First-principles data

the gas-phase ion-pair formation e⁻ + Se(OMe)2 → Se(OMe)⁻ + OCH3⁺ (rearranged) + e⁻ was studied in B2GP-PLYP-D3(BJ)//ωB97X-D3(BJ) (remark: not checked against measurements), where its 0 K thermochemical limit for the reaction equals 7.80 eV.